{"formula": "stannite Cu2ZnGeSe4", "case": "[001]–[100] shear strain: +5.4%", "xc": "DFT-HSE06", "calculated energy gap [eV]": 0.85, "lab value": "unstrained Cu2ZnGeSe4 (phase not stated): band gap 1.63 eV (direct)"}